Within GGA-PBEsol, Al2AsP (space group Pmn2_1, #31) is found to have a volume per atom of 21.6 A^3/atom.

A neutral N vacancy in InN (space group F-43m) (32-atom cell, In-rich) was studied in GGA-PBE, where its defect formation energy equals 1.43 eV.

Within PBE0@PBE, an atomically thin sheet of Ga2SeTe (space group Cm, #8) (2L) (remark: doubtful) is found to have an electron affinity (EA) of 3.25 eV.

Within GGA-PBE, MgSn3Se4 (space group Pm-3m) is found to have a B0 of 50 GPa.

A neutral tantalum vacancy defect in sodium tantalum sulfide (Na3TaS4) (space group P-43m, #215) (32 atoms per supercell) was studied in DFT-LDA, where its total magnetic moment per cell equals 5 μ_B and its max. atomic spin moment ms equals 0.634 μ_B.

An atomically thin sheet of MoSeTe (space group Pmn2_1, #31) (thickness 1 layer) was studied in HSEsol (remark: doubtful), where its electron affinity (EA) equals 4.95 eV.

Within r²SCAN, a neutral calcium vacancy defect in calcium palladium oxide (CaPd3O4) (space group Pm-3n, #223) (32 atoms per supercell) is found to have an average nearest-neighbor outward relaxation at the defect site of 0.108 Å and a displacement d_max of the most displaced host atom of 0.108 Å.

Within HSE06@PBE, an atomically thin sheet of MoS3Se3W2 is found to have a calculated largest gap near EF of 2.281 eV and a calculated energy of the lowest unoccupied state relative to the highest occupied state of 2.281 eV.

As4Ga4InP (space group Cm, #8) was studied in MACE-MPA-0 (machine-learned potential), where its E_form equals -0.33 eV atom⁻¹.

The (1 1 0) surface of niobium phosphide (NbP) (space group I4_1md, #109) (4.7 Å thick film) was studied in MS2, where its electron work function equals 4.59 eV.

Within r²SCAN, Ga3Sb2P (space group Imm2) is found to have an E_form of -0.29 eV atom⁻¹.

Within PET-MAD-S 1.6+D3(BJ) (machine-learned potential), CsS4Sb2 (space group P-1, #2) (remark: doubtful: it relaxed to a cell whose proportions differ from the given one's by over 8%) is found to have an E_form of -0.72 eV atom⁻¹.

Measurements on Bi2GeTe4 (R-3m) find a band gap of 0.23 eV. Bi2GeTe4 (space group R-3m, #166) was studied in rev-vdW-DF2, where its calculated energy band gap equals 0.52 eV.

Within LAK, an atomically thin sheet of Hf2SSeTe2 (remark: doubtful) is found to have an ionisation energy of 4.68 eV.

Within GGA-PBEsol, a neutral oxygen vacancy defect (next to 2 Hf) in lead hafnium titanium oxide (Pb2HfTiO6) (space group P4mm, #99) (30-atom supercell, referenced to the pure elements) is found to have a defect formation energy of 5.20 eV.

Within r2SCAN+SOC, a neutral tungsten vacancy defect in AsNb2P3W2 (space group Fmm2, #42) (24-atom supercell, referenced to the pure elements) (remark: doubtful: it includes the strain energy of another functional's geometry) is found to have a defect formation energy of 1.20 eV.